With PBEsol, we obtain for In3Pd4Mg2 (space group P-3m1) (remark: without LO-TO splitting) a maximum zone-center phonon frequency (no LO-TO splitting) of 244 cm^-1.
With PET-OMat-S (machine-learned potential), we obtain for Nb3TaC2N2 (space group P-6m2) (remark: without LO-TO splitting) a maximum zone-center phonon frequency (no LO-TO splitting) of 715 cm^-1.
With MACE-MPA-0 (machine-learned potential), we obtain for SnRu2Mg2 (space group P4/mbm) (remark: without LO-TO splitting) a maximum zone-center phonon frequency (no LO-TO splitting) of 250 cm^-1.
Calculations on Co2Pt7 (space group Fmmm) with MEAM (force field) (remark: without LO-TO splitting) yield a maximum zone-center phonon frequency (no LO-TO splitting) of 195 cm^-1.